Relaxed structures from a DFT study of the reaction Sb(CH3)3(g) → Sb(CH3)2* + CH3* (dissociative adsorption; Sb(CH3)2 goes to the Ge adatom and CH3 to the Ge rest atom) at an adatom and the nearest rest atom (bare Ge and bare Ge) on clean Ge(111)-2×2 with adatoms

They can include metastable forms and reference structures, such as a clean host or a free molecule. Learned potentials proposed many of the starting structures, and made any amorphous part.

A slab (C3Ge99H21Sb), relaxed in r2SCAN+rVV10 with the first 36 atoms held:
124
Lattice="13.8573 0 0 6.9286 12.0007 0 0 0 30" pbc="T T F"
H 0 0 6
H 6.929 0 6
H 3.464 2 6
H 10.393 2 6
H 6.929 4 6
H 13.857 4 6
H 3.464 6 6
H 10.393 6 6
H 6.929 8.001 6
H 13.857 8.001 6
H 10.393 10.001 6
H 17.322 10.001 6
Ge 0 0 7.54
Ge 6.929 0 7.54
Ge 3.464 2 7.54
Ge 10.393 2 7.54
Ge 6.929 4 7.54
Ge 13.857 4 7.54
Ge 3.464 6 7.54
Ge 10.393 6 7.54
Ge 6.929 8.001 7.54
Ge 13.857 8.001 7.54
Ge 10.393 10.001 7.54
Ge 17.322 10.001 7.54
Ge 2.309 0 8.357
Ge 9.238 0 8.357
Ge 5.774 2 8.357
Ge 12.703 2 8.357
Ge 2.309 4 8.357
Ge 9.238 4 8.357
Ge 5.774 6 8.357
Ge 12.703 6 8.357
Ge 9.238 8.001 8.357
Ge 16.167 8.001 8.357
Ge 5.774 10.001 8.357
Ge 12.703 10.001 8.357
Ge 2.305 0.004 10.806
Ge 5.775 2 10.759
Ge 12.704 2 10.807
Ge 9.238 4.008 10.807
Ge 16.161 3.995 10.808
Ge 5.782 6.003 10.808
Ge 12.703 6 10.764
Ge 9.239 8 10.808
Ge 16.167 7.999 10.806
Ge 5.775 10 10.764
Ge 12.711 9.997 10.808
Ge 16.167 11.991 10.808
Ge 4.631 0.018 11.59
Ge 8.064 1.999 11.589
Ge 4.631 3.98 11.592
Ge 11.56 4.02 11.605
Ge 14.988 5.999 11.606
Ge 4.632 8.02 11.605
Ge 11.561 7.979 11.607
Ge 8.061 10.001 11.605
Ge 18.49 11.979 11.606
Ge 15.007 1.998 11.653
Ge 8.089 6.005 11.654
Ge 15.018 9.991 11.653
Ge 4.654 0.048 14.037
Ge 8.026 1.995 14.036
Ge 4.651 3.945 14.041
Ge 14.988 1.995 14.122
Ge 11.59 4.065 14.058
Ge 8.1 6.021 14.123
Ge 14.937 5.995 14.059
Ge 11.591 7.928 14.061
Ge 4.662 8.063 14.058
Ge 8.007 9.996 14.058
Ge 15.031 9.969 14.121
Ge 18.518 11.928 14.06
Ge 10.405 1.995 14.523
Ge 17.321 6.003 14.527
Ge 10.392 9.988 14.519
Ge 3.44 1.994 14.931
Ge 6.946 4.019 14.931
Ge 13.877 11.969 14.925
Ge 0.007 0.001 15.01
Ge 13.864 3.988 15.008
Ge 10.389 5.995 15.012
Ge 6.935 7.99 15.008
Ge 13.865 8 15.012
Ge 17.319 9.995 15.011
Ge 10.414 1.992 16.919
Ge 17.319 6.003 16.923
Ge 10.396 9.979 16.917
Ge 3.4 1.994 17.419
Ge 6.968 4.056 17.42
Ge 13.903 11.925 17.411
Ge 13.777 4.116 17.511
Ge 10.56 6.006 17.516
Ge 13.797 7.846 17.516
Ge 6.869 8.13 17.511
Ge 17.488 9.977 17.515
Ge 20.7 11.86 17.514
Ge 5.783 1.986 17.94
Ge 9.363 0.087 18.118
Ge 12.595 1.987 18.093
Ge 9.358 3.894 18.119
Ge 16.206 4.139 18.127
Ge 5.635 6.038 18.125
Ge 16.231 7.892 18.099
Ge 9.305 8.089 18.089
Ge 12.567 9.938 18.12
Ge 9.274 11.844 18.113
Ge 12.713 5.984 18.742
Ge 5.784 9.986 18.742
Ge 10.423 1.99 19.636
Ge 10.384 9.972 19.634
Ge 17.315 6.017 19.65
Sb 5.779 1.988 20.582
H 6.218 4.577 21.141
H 7.798 0.317 21.155
H 3.325 1.064 21.154
H 3.302 2.845 21.166
H 7.764 3.693 21.186
H 13.19 11.418 21.191
C 6.764 0.335 21.495
C 3.85 1.96 21.485
C 6.717 3.672 21.487
H 6.72 0.454 22.577
H 3.969 1.953 22.568
H 6.633 3.58 22.569

A slab (C3Ge99H21Sb, net moment 2 μB), relaxed in r2SCAN+rVV10 with the first 36 atoms held:
124
Lattice="13.8573 0 0 6.9286 12.0007 0 0 0 30" pbc="T T F"
H 0 0 6
H 6.929 0 6
H 3.464 2 6
H 10.393 2 6
H 6.929 4 6
H 13.857 4 6
H 3.464 6 6
H 10.393 6 6
H 6.929 8.001 6
H 13.857 8.001 6
H 10.393 10.001 6
H 17.322 10.001 6
Ge 0 0 7.54
Ge 6.929 0 7.54
Ge 3.464 2 7.54
Ge 10.393 2 7.54
Ge 6.929 4 7.54
Ge 13.857 4 7.54
Ge 3.464 6 7.54
Ge 10.393 6 7.54
Ge 6.929 8.001 7.54
Ge 13.857 8.001 7.54
Ge 10.393 10.001 7.54
Ge 17.322 10.001 7.54
Ge 2.309 0 8.357
Ge 9.238 0 8.357
Ge 5.774 2 8.357
Ge 12.703 2 8.357
Ge 2.309 4 8.357
Ge 9.238 4 8.357
Ge 5.774 6 8.357
Ge 12.703 6 8.357
Ge 9.238 8.001 8.357
Ge 16.167 8.001 8.357
Ge 5.774 10.001 8.357
Ge 12.703 10.001 8.357
Ge 2.303 0.005 10.808
Ge 5.774 2.001 10.758
Ge 12.703 2 10.806
Ge 9.237 4.009 10.807
Ge 16.16 3.996 10.807
Ge 5.781 6.004 10.807
Ge 12.703 6 10.762
Ge 9.238 8 10.806
Ge 16.167 8.001 10.807
Ge 5.774 10.001 10.762
Ge 12.71 9.997 10.808
Ge 16.166 11.993 10.808
Ge 4.631 0.018 11.589
Ge 8.061 1.999 11.589
Ge 4.631 3.98 11.589
Ge 11.561 4.021 11.603
Ge 14.987 5.999 11.603
Ge 4.633 8.022 11.603
Ge 11.561 7.978 11.604
Ge 8.059 10 11.603
Ge 18.489 11.978 11.604
Ge 15.005 2 11.653
Ge 8.088 6.007 11.653
Ge 15.017 9.993 11.654
Ge 4.649 0.055 14.038
Ge 8.021 2.002 14.037
Ge 4.648 3.951 14.036
Ge 14.982 2 14.122
Ge 11.587 4.071 14.056
Ge 8.099 6.027 14.122
Ge 14.931 6 14.056
Ge 11.589 7.933 14.056
Ge 4.66 8.071 14.056
Ge 8.001 10.002 14.056
Ge 15.028 9.974 14.123
Ge 18.514 11.932 14.056
Ge 10.402 2 14.514
Ge 17.316 6.01 14.517
Ge 10.387 9.993 14.513
Ge 3.435 2.002 14.929
Ge 6.943 4.027 14.93
Ge 13.873 11.974 14.928
Ge 13.859 0.005 15.009
Ge 13.86 3.995 15.01
Ge 10.388 6.001 15.01
Ge 6.932 7.995 15.009
Ge 13.861 8.004 15.011
Ge 17.317 10 15.011
Ge 10.403 2.01 16.91
Ge 17.31 6.02 16.912
Ge 10.384 9.998 16.909
Ge 3.389 2.008 17.418
Ge 6.961 4.071 17.418
Ge 13.894 11.94 17.417
Ge 13.765 4.133 17.514
Ge 10.552 6.022 17.515
Ge 13.79 7.859 17.516
Ge 6.86 8.148 17.513
Ge 17.479 9.989 17.515
Ge 20.688 11.875 17.514
Ge 5.773 2.003 17.938
Ge 9.357 0.105 18.11
Ge 12.582 2.004 18.089
Ge 9.353 3.904 18.114
Ge 16.196 4.159 18.117
Ge 5.623 6.055 18.115
Ge 16.225 7.9 18.096
Ge 9.296 8.106 18.085
Ge 12.555 9.952 18.11
Ge 9.264 11.854 18.111
Ge 12.703 6.001 18.745
Ge 5.774 10.001 18.744
Ge 10.419 2.002 19.633
Ge 17.308 6.027 19.645
Ge 10.377 9.98 19.629
Sb 5.773 2.001 20.578
H 7.783 0.315 21.147
H 6.233 4.585 21.147
H 3.315 1.093 21.161
H 3.301 2.874 21.161
H 7.772 3.69 21.18
H 13.169 11.425 21.17
C 6.747 0.337 21.483
C 3.845 1.988 21.485
C 6.727 3.676 21.486
H 6.699 0.448 22.565
H 3.967 1.989 22.567
H 6.647 3.579 22.568

A slab (C3Ge99H21Sb), relaxed in r2SCAN+rVV10 with the first 36 atoms held:
124
Lattice="13.8573 0 0 6.9286 12.0007 0 0 0 30" pbc="T T F"
H 0 0 6
H 6.929 0 6
H 3.464 2 6
H 10.393 2 6
H 6.929 4 6
H 13.857 4 6
H 3.464 6 6
H 10.393 6 6
H 6.929 8.001 6
H 13.857 8.001 6
H 10.393 10.001 6
H 17.322 10.001 6
Ge 0 0 7.54
Ge 6.929 0 7.54
Ge 3.464 2 7.54
Ge 10.393 2 7.54
Ge 6.929 4 7.54
Ge 13.857 4 7.54
Ge 3.464 6 7.54
Ge 10.393 6 7.54
Ge 6.929 8.001 7.54
Ge 13.857 8.001 7.54
Ge 10.393 10.001 7.54
Ge 17.322 10.001 7.54
Ge 2.309 0 8.357
Ge 9.238 0 8.357
Ge 5.774 2 8.357
Ge 12.703 2 8.357
Ge 2.309 4 8.357
Ge 9.238 4 8.357
Ge 5.774 6 8.357
Ge 12.703 6 8.357
Ge 9.238 8.001 8.357
Ge 16.167 8.001 8.357
Ge 5.774 10.001 8.357
Ge 12.703 10.001 8.357
Ge 2.302 0.007 10.809
Ge 5.774 2.004 10.758
Ge 12.704 1.999 10.808
Ge 9.237 4.011 10.809
Ge 16.163 4 10.807
Ge 5.778 6.006 10.806
Ge 12.708 5.999 10.761
Ge 9.24 7.999 10.808
Ge 16.169 7.999 10.806
Ge 5.771 9.997 10.76
Ge 12.713 9.999 10.81
Ge 16.164 11.992 10.81
Ge 4.631 0.021 11.589
Ge 8.063 2.002 11.591
Ge 4.633 3.98 11.591
Ge 11.561 4.02 11.603
Ge 14.985 6.001 11.607
Ge 4.634 8.025 11.607
Ge 11.565 7.978 11.603
Ge 8.06 10 11.601
Ge 18.488 11.978 11.605
Ge 15.007 2.004 11.654
Ge 8.083 6.007 11.655
Ge 15.019 9.99 11.658
Ge 4.648 0.072 14.044
Ge 8.011 2.014 14.046
Ge 4.639 3.97 14.03
Ge 14.956 6.001 14.049
Ge 14.986 2.009 14.123
Ge 11.606 4.075 14.061
Ge 8.091 6.027 14.125
Ge 11.609 7.927 14.061
Ge 4.65 8.051 14.051
Ge 7.991 9.991 14.059
Ge 15.032 9.969 14.13
Ge 18.512 11.914 14.065
Ge 10.404 2 14.484
Ge 10.39 9.992 14.475
Ge 17.319 6.01 14.585
Ge 3.436 2.019 14.94
Ge 6.929 4.035 14.947
Ge 13.876 11.974 14.923
Ge 0.007 0.007 14.999
Ge 13.875 4.005 15.023
Ge 10.386 6 14.996
Ge 6.92 7.99 15.023
Ge 13.876 7.994 15.03
Ge 17.32 9.983 15.03
Ge 10.418 1.991 16.89
Ge 3.466 5.999 16.941
Ge 10.388 9.972 16.877
Ge 3.38 2.067 17.432
Ge 6.917 4.107 17.441
Ge 13.886 11.953 17.416
Ge 13.84 4.148 17.532
Ge 10.581 6.011 17.501
Ge 13.867 7.822 17.541
Ge 6.811 8.093 17.531
Ge 17.471 9.907 17.541
Ge 20.687 11.844 17.507
Ge 5.766 2.012 17.946
Ge 12.628 2.012 18.025
Ge 9.267 8.072 18.023
Ge 9.278 11.874 18.04
Ge 9.367 0.059 18.066
Ge 9.332 3.908 18.052
Ge 12.587 9.917 18.051
Ge 16.246 4.215 18.258
Ge 5.55 6.042 18.258
Ge 16.28 7.808 18.254
Ge 12.716 5.989 18.752
Ge 5.777 9.985 18.753
Ge 10.426 2.002 19.502
Ge 10.383 9.975 19.487
Ge 17.314 6.019 19.988
Sb 5.725 2.022 20.59
H 3.249 1.126 21.132
H 13.15 11.437 21.14
H 7.743 0.357 21.197
H 3.261 2.908 21.171
H 7.701 3.747 21.158
H 6.133 4.588 21.262
C 6.694 0.352 21.493
C 3.789 2.006 21.479
C 6.678 3.681 21.524
H 6.604 0.434 22.575
H 3.903 1.981 22.563
H 6.667 3.527 22.602
